Simulation summary

| Compound | Symmetry | Method | Result |
|---|---|---|---|
| SrCa3O4 | Cmmm | r²SCAN+rVV10 | hole self-trapping energy 0.30 eV; separation between the STH level and the top of the valence band 1.11 eV |
| Li2ZrF6 | P-31m | r²SCAN+rVV10 | hole self-trapping energy 2.03 eV; separation between the STH level and the top of the valence band 4.59 eV; hole hopping activation energy Ea 0.16 eV |
| zirconium phosphite (Zr(HPO3)2) | P-3, No. 147 | r²SCAN+rVV10 | hole self-trapping energy 0.60 eV; separation between the STH level and the top of the valence band 1.90 eV |
| antifluorite potassium sulfide | - | r²SCAN | hole self-trapping energy 0.38 eV; separation between the STH level and the top of the valence band 0.92 eV |
| CO2 | I-42d | r²SCAN | hole self-trapping energy 0.72 eV; separation between the STH level and the top of the valence band 2.41 eV |
| lanthanum oxybromide (LaOBr) | P4/nmm, No. 129 | r²SCAN | hole self-trapping energy 0.30 eV; separation between the STH level and the top of the valence band 1.39 eV |
| NaAuF6 | R-3 | r²SCAN | hole self-trapping energy 0.59 eV; separation between the STH level and the top of the valence band 1.37 eV |
| thallium calcium chloride (TlCaCl3) | Cmcm, No. 63 | r²SCAN+rVV10 | hole self-trapping energy 0.50 eV; separation between the STH level and the top of the valence band 1.51 eV; hole hopping activation energy Ea 0.19 eV |
| cristobalite-type phosphorus oxynitride | I2_12_12_1, No. 24 | r²SCAN | hole self-trapping energy 0.47 eV; separation between the STH level and the top of the valence band 1.44 eV |
| scandium oxyfluoride (ScOF) | Pbca, No. 61 | r²SCAN+rVV10 | hole self-trapping energy 0.69 eV; separation between the STH level and the top of the valence band 2.07 eV; hole hopping activation energy Ea 0.03 eV |
| Ba2Ca(O2)3 | C2/c | r²SCAN+rVV10 | hole self-trapping energy 1.12 eV; separation between the STH level and the top of the valence band 2.53 eV |
| Ba2Sr(O2)3 | Immm, No. 71 | r²SCAN+rVV10 | hole self-trapping energy 0.92 eV; separation between the STH level and the top of the valence band 2.20 eV |